With GGA-PBEsol, we obtain for tetragonal (P42/nmc) HfO2 with N on 3.12% of the anion sites and F on 3.12% of the anion sites (Hf32O60N2F2 supercell, cell shape and volume relaxed to zero stress) (remark: not checked against measurements; the tetragonal cell is distorted, and is tetragonal only on average) a pseudocubic short-axis length of 5.054 Å, a b_pc (a_pc ≤ b_pc ≤ c_pc) of 5.085 Å and a longest pseudocubic axis of 5.182 Å.